Mn6Co16Ge7 [Fm-3m] by DFT (PBE) → cell volume per atom 13 Å³ per atom
O3-NaCoO2 [R-3m], +2.4% uniaxial strain along [1-100] by DFT (r2SCAN) → cell volume per atom 9 Å³ per atom
PbZnSe2 [R3m] by DFT (PBE) → cell volume per atom 32 Å³ per atom
Nb3Mo5N8 [Cm], +0.8% uniaxial strain along [100] by PET-MAD-S 1.6 (machine-learned potential) → cell volume per atom 10 Å³ per atom